DFT results

crystal  space group  system  functional  remark  computed band gap [eV]  experiment
intermetallic CaLa2Ir  R-3m  (11-20) surface plane, thickness t = 6.2 Å  DFT (r2SCAN)  -  0.0  -
SrPtCuAl5  Imm2  -  hybrid DFT (HSE06)  -  0.0  -
Cd4Sn2SeS7  Pm  -  hybrid DFT (HSE06)  -  2.6  -
Zr2IClBr4  Amm2  -  HSE03  doubtful: the cells may differ in a second way, such as a distortion that only some of them made, so their differences needn't come from the stated change  0.7  -
potassium sodium oxide KNa3O2  Imma  -  PBE0  -  2.9  -
lanthanum cobalt aluminum oxide La2CoAlO6  R-3  (11-20) surface plane, thickness t = 8.0 Å  hybrid DFT (HSE06)  -  3.1  -
Al4As4GaP  Imm2  -  DFT (r2SCAN)  -  1.8  -
ZrNi2Sn  P63/mmc  -  hybrid DFT (HSE06)  -  0.0  ZrNi2Sn (Heusler, Fm-3m): band gap 0 eV (a metal, no gap)